Calculated properties

compound & system & theory & remark & mean energy of the second-lowest minority-spin Ti d level in the conduction band above the valence band edge [eV] & second-lowest minority-spin Ti d conduction-band level, bottom above the VBM [eV] & upper edge of the second-lowest spin-minority Ti d level lying in the CB, above E$_{VBM}$ [eV] & occupation of the second-lowest Ti-d state within the conduction band (minority-spin channel) [%] & localisation on Ti of the next-to-lowest minority-spin Ti d level in the conduction band [%] \\
\hline
β polymorph of Ga$_{2}$O$_{3}$ (C2/m) with 6.3×10²⁰ titanium atoms per cm³ in place of 1.67% of its gallium atoms & periodic supercell, dopant charge state q = 0, site next to 6 O, undoped r2SCAN cell parameters, SOC not included & DFT-r2SCAN & not checked against measurements; dopant states pin the Fermi level, so the carrier count is an estimate & 5.69 & 5.64 & 5.80 & 0.0 & 60 \\